First-principles data

Ni_n cluster (n = 6) on a clean wurtzite ZnO(101̄0) slab, lowest-energy geometry found, no chemical reaction with the support | HSE06+D3(BJ)//r2SCAN+rVV10 (remark: the same calculation in r2SCAN+rVV10 missed its lab check) | per-atom atomization energy of the supported cluster, to free atoms and the bare surface 2.81 eV | E_4 + E_2 − EN (adsorbed clusters, N the total number of atoms) 1.21 eV
Co_2 on low-temperature (α) cristobalite SiO₂(101), 4.9 Cl·nm⁻², lowest-energy geometry found, no chemical reaction with the support | r2SCAN+rVV10 (remark: this method missed its lab check; rests on an intact structure that is metastable against reacting with the surface; the flat form may be barely stable, or a saddle) | per-atom atomization energy of the supported cluster, to free atoms and the bare surface 1.42 eV